DFT results

Compound; System; Theory; Remark; Result
amorphous InGaZnO4; "H atom (of a hydroxyl; nearest O at 0.985 and 1.76 Å; its O has Ga at 1.86 Å (which has 4 O), Zn at 2.04 Å (4 O), Zn at 2.48 Å (5 O)) at interstitial H (charge +1; as a hydroxyl; nearest metals Zn at 2.3 Å, Ga at 2.5 Å, Zn at 2.6 Å, Ga at 2.7 Å and Zn at 3.4 Å)"; LAK on r²SCAN geometries; "such values missed their lab check, which had only other elements; a learned potential made the glass"; "quadrupolar coupling C_Q(²H) 0.227 MHz; quadrupolar asymmetry parameter η_Q 0.07"
O-precovered Ru(0001) (0.25 ML, hcp hollows, 2×2 overlayer); reaction AlMe3 → AlMe2* + Me* (dissociative adsorption), cell cross-section 1.01 nm² parallel to the surface; rev-vdW-DF2//r²SCAN+rVV10; "r2SCAN+rVV10 missed its lab check on barriers; a barrierless path may exist; a higher saddle may lie on the way; the saddle covers only a later part of the step"; "E_act, measured from the start of the reaction coordinate -0.01 eV; apparent barrier referenced to separated reactants -1.45 eV; activation energy of the reverse reaction 0.53 eV; ΔE‡_overall, largest rise from any state to a subsequent one 0.00 eV"
a-Al2O3 with OH coverage of 7.2 nm⁻²; N atom (bonded to H and 2 C, and to Al of the surface) of intact adsorbed HNMe2, areal coverage of 0.90 per square nanometer; PBEsol ΔSCF on r²SCAN+rVV10 geometries; "not checked against measurements; one small patch, and a learned potential made the glass; the surface is metastable, as it has a lower form"; core-level N 1s binding-energy shift (relative to N bonded to H and 2 C in gaseous HNMe2) 0.96 eV
amorphous indium gallium zinc oxide with an atomic ratio of In:Ga:Zn = 1:1:4; "In atom (neighbours O at 2.07, 2.10, 2.12, 2.21, 2.30 and 2.33 Å; nearest metal Zn at 2.97 Å), sample 4, generated by quenching, no defect introduced"; LAK ΔSCF on r²SCAN geometries; "not checked against measurements; a learned potential made the glass"; ΔE_B(In 3d) with respect to the pristine-film In average -0.06 eV
otherwise clean Si(001)-2×1; band of the Si-H stretch of SiH bonded to Ge and two Si (one mode per cell) at the reacting site before the step H* + H* → H2(g) (at the two atoms of one dimer (Si-H and Ge-H)), 2.4 nm² cell; rev-vdW-DF2; not checked against measurements; infrared intensity I_⊥ (per cell, field perpendicular to the surface plane) 15 km/mol
interstitial H near the interface of amorphous HfO2 on amorphous In3GaZn2O8; 3.0 Å into the amorphous In3GaZn2O8 from interface 1, bonded to 1 O at charge +1, bonded to 1 Hf + 1 Zn at charge -1; HISS; "one site in one model; a metastable level in HSE06; its depth differs with its charge; the same calculation in HSE06 missed its lab check"; ε(0/-1) − E_VBM, a-In3GaZn2O8 1.64 eV
wurtzite-structure Al0.75Sc0.25N with 8.33% of its cation sites occupied by In; zero stress, single Al32Sc12In4N48 SQS, monodomain state; PBEsol; the same calculation in r2SCAN+rVV10 missed its lab check; "d33 15.9 pm/V; d31 -6.1 pm/V; d15 -3.5 pm/V; d33,f of a substrate-clamped film along the c axis 9.30 pm/V"
a free-standing (010) film of 6 cation layers cut from polar orthorhombic (Pca21) Hf0.5Zr0.5O2; polar axis c, Hf and Zr in alternate planes, with 1 HCl taken up on each face per 27 Å² cell; HSE06 on r²SCAN+rVV10 geometries; "not checked against measurements; sensitive to the arrangement of H; the k-mesh can miss a band edge"; mean electron affinity χ of the two faces, referenced to the bulk conduction band minimum 3.33 eV
alpha-quartz SiO2; C_i, total magnetic moment 0 μB for q = +2 and 1 μB for q = +1; HSE06; "the same atoms are lower as another defect; one charge is never the lowest (negative U)"; "total mass-weighted distortion ΔQ (+2/+1) 8.81 amu^½ Å; largest atomic displacement between the +2 and +1 charge states 1.15 Å"
bare Mo(110); reaction NH3 → NH2* + H* (dissociative adsorption), 1.12 nm² cell; transition-state theory on RPBE//r²SCAN+rVV10; r2SCAN+rVV10 missed its lab check on barriers; "log10 of the rate constant in s⁻¹ from the adsorbed state at 100 °C 2.0; log10 of the rate constant in s⁻¹ from the adsorbed state at 200 °C 4.1; log10 of the rate constant in s⁻¹ from the adsorbed state at 300 °C 5.5; log10 of the rate constant in s⁻¹ from the adsorbed state at 400 °C 6.5"
O-site N in amorphous In-Ga mixed oxide ([In]:[Ga] = 1:2); charge -1, as a nitride ion, with N bonded to Ga at 1.87 Å, Ga at 1.89 Å, Ga at 1.95 Å, Ga at 2.29 Å; r2SCAN; a learned potential made the glass; "highest defect-mode frequency in the harmonic, fixed-host approximation 756 cm^-1; q_Bader of that N -1.62 e"
interstitial H near the interface of monoclinic HfO2(001) on amorphous SiO2; 0.6 Å into the monoclinic HfO2 from interface 2, bonded to 1 O at charge +2, bonded to 1 Hf + 1 Si at charge -1; HISS; "one site in one model; its depth differs with its charge; the same calculation in HSE06 missed its lab check"; "CTL (+2/+1) relative to the m-HfO2 VBM 0.12 eV; CTL (+1/-1) relative to the m-HfO2 VBM 4.84 eV"